harmonic transition-state theory on rev-vdW-DF2 run on cleavage of the ring–SiI₃ bond in cyclo[CH(SiI₃)CHCHCHCH]*, giving (Cp)* and SiI₃*, on the (110) face of the tetragonal phase of MoSi₂ terminated by Mo/Si (remark: this method missed its lab check on barriers; the path may rise further; only an estimate, as no saddle converged) finished: log10 of the rate constant of the forward reaction in s⁻¹ at 200 °C = 9.6, log10 of the rate constant of the forward reaction in s⁻¹ at 300 °C = 9.9, log10 of the rate constant of the forward reaction in s⁻¹ at 400 °C = 10.1, common logarithm of the rate constant of the back reaction in s⁻¹ per site, at 300 °C and unit coverages = 2.8, log10 of the reaction probability per gas-surface collision at 300 °C = 0.0
HSE06 ΔSCF on r2SCAN+rVV10 geometries run on OH-terminated m-HfO₂(-111) (terminal OH: 2.3 nm⁻², bridging OH: 2.3 nm⁻²), O atom (in C6H14O2Ti; bonded to C and Ti, and to Hf of the surface) of the adsorbed product of the step O-H* + O-Ti(OiPr)3* → (O)2Ti(OiPr)2* + iPrOH (earlier: Ti(OiPr)4 binds at O-H and loses OiPr as iPrOH), adsorbate coverage of 0.76 per nm² (remark: not checked against measurements; the product may have lower forms) finished: oxygen 1s core-level binding-energy shift relative to O bonded to C and Ti in gaseous Ti(OiPr)4 = -0.39 eV
binary-encounter-Bethe (BEB) theory on G0W0 levels//ωB97X-D3(BJ) run on gaseous PCl2(hmds), name: (bis(trimethylsilyl)amino)dichlorophosphine (remark: not checked against measurements) finished: electron energy at the peak of the ionisation cross section = 68 eV
RPBE on rescaled r2SCAN geometries run on AlPt (P2₁3, No. 198), unsupported (100) film with a thickness of 1.22 nm, made, film of 10 atomic layers, two mixed Al/Pt surfaces cut 0.92 Å above the underlying Al/Pt layer, top surface covered with an ordered oxygen adlayer of 4.2 atoms nm⁻² (remark: not checked against measurements) finished: E_ads per O atom (vs. ½ O₂, negative = exothermic, ZPE excluded) = -2.39 eV
HSE06 ΔSCF on r2SCAN geometries run on zinc-blende ZnS (F-43m), Ag on Zn's site next to a vacancy of S, charge +1, atom: S with 3 Zn at 2.28 to 2.31 Å and 1 Ag at 2.42 Å, 2.4 Å from the defect (remark: such values missed their lab check, which had only other elements) finished: S 2p XPS chemical shift relative to the defect-free host = -0.06 eV
RPBE on rescaled r2SCAN geometries run on Al₃Ru₂ (I4/mmm, No. 139), unsupported (110) film with a thickness of 1.09 nm, made, 5-atomic-layer-thick film finished: density of states at the Fermi level = 0.469 states/(eV atom)
HISS run on trivalent Si center back-bonded to two Si atoms and one O atom near the Si(001)/HfSiO₄ interface, 0.6 Å into the Si from interface 2, the lower (001) face of Si against HfSiO4, total charge 0, reaction: Si-H + H′2 → Si-H′ + HH′ (remark: one path at one site in one model; the same calculation in HSE06 missed its lab check) finished: energy of the initial state with respect to a lone neutral passivated site and a free H₂ molecule = 0.16 eV, transition state (TS) energy with the non-interacting neutral passivated defect and H₂ gas molecule as the reference = 2.37 eV, final-state energy relative to the isolated neutral passivated site and gas-phase H₂ = 0.17 eV
RPBE//rev-vdW-DF2 run on reaction Ni(CH3C(O)CHC(CH2)O)(acac)* → Ni(acac)* + CH3C(O)CHC(CH2)O* on Al-terminated NiAl(100), acac: acetylacetonate (remark: the barrier may be far too high, as the path may not begin at the reactant's lowest pose) finished: transition-state energy relative to the adsorbed reactant = 0.53 eV
harmonic transition-state theory on RPBE//rev-vdW-DF2 run on decomposition of Si₂H₆* to SiH₃SiH₂* + H* over silicon-terminated Mo₃Si(110) with preadsorbed fluorine (17.7 atoms/nm²), supercell area of 1.35 nm² (remark: the surface itself rearranges; the layer rearranges into a higher form than its reference, and a lower one may exist) finished: log₁₀ of the reaction probability per gas-surface collision at 300 °C, without blocking by the layer = -35.1
RPBE run on Co (Fm-3m), interstitial Ar, ferromagnetic, another low site, Ar takes a site of Co and pushes that atom out, Ar next to 13 Co, host Co displaced off the lattice sites, 0.08 Å from the nearest ideal Co site finished: d_min(Ar-Co) = 2.58 Å
one-shot HSE06 on r2SCAN+rVV10 orbitals and geometries run on 6-cation-layer rutile (P42/mnm) TiO₂(110) slab in vacuum, (2×1) slab cell, clean, 1 Zn-for-Ti substitution and 1 V_O per 38 Å² surface unit cell, dopants at the slab centre (remark: not checked against measurements; one-shot gaps come out too wide in this compound; the k-mesh can miss a band edge) finished: depth of the conduction band minimum below the higher of the two surface vacuum levels = 4.67 eV, lower-vacuum-level-side electron affinity = 4.37 eV, calculated energy band gap (counting any surface states) = 3.77 eV
r2SCAN+rVV10 run on carbon-doped oxide (SiCOH) with one CH3 for every three Si (amorphous Si₃₀C₁₀O₅₅H₃₀ model), reaction Si-O + HBr → Si-Br + H-O of one molecule with one Si-O bond, minimum over the sampled bonds of this type (remark: this method missed its lab check on reaction energies; the glass is a bond-switching model) finished: product-state energy with the free molecule plus empty glass as the zero of energy (negative = more stable) = -0.34 eV
r2SCAN+rVV10//rev-vdW-DF2 run on AlH2(MeCp) adsorbed on Al-terminated D023-ZrAl3(110) (remark: the same calculation in rev-vdW-DF2 missed its lab check) finished: E_ads (negative if bound) = -2.75 eV, formation energy relative to Al(s), CH₄(g) and H₂(g) = 5.20 eV
r2SCAN+rVV10 run on P42/nmc-phase Hf₀.₅Zr₀.₅O₂ whose cation sites are 6.25% Sc and whose anion sites are 3.12% Cl, relaxed lattice parameters and positions (zero stress), one Hf₁₅Zr₁₅Sc₂O₆₂Cl₂ SQS, no configurational averaging (remark: not checked against measurements; the tetragonal cell is distorted, and is tetragonal only on average) finished: isotropic aggregate bulk modulus, (K_V + K_R)/2 = 187 GPa, isotropic aggregate shear modulus, (G_V + G_R)/2 = 72 GPa
LAK on r2SCAN geometries run on amorphous ternary oxide containing indium and gallium in a mole ratio of 2 to 1, In atom (bonded to 6 O at 2.07 to 2.30 Å), non-defective cell, melt-quench realization 6 (remark: such values missed their lab check, which had only other elements; a learned potential made the glass) finished: ¹¹⁵In quadrupolar coupling constant C_Q = -235 MHz
optB86b-vdW on r2SCAN geometries run on CHf (Fm-3m, No. 225), molybdenum at the hafnium position (remark: not checked against measurements) finished: solution energy of Mo relative to bulk Mo and bulk Hf = 2.09 eV